Formula; Symmetry; System; Method; Result; lab value
Al(001) surface; P4132, No. 213; 8.7 Å film; mBEEF; calculated E_gap 0.00 eV; bulk Al (phase not stated): band gap 0 eV (a metal, no gap)
MgSnGe2O6; R3, No. 146; bismuth incorporated on the germanium sublattice (site 2 of 2), 1 in 8; DFT (PBEsol); ΔE_sub 3.38 eV; -